Simulation summary

r2SCAN+rVV10 run on F5Lu3SSe [R3m] finished: volume = 14 A^3/atom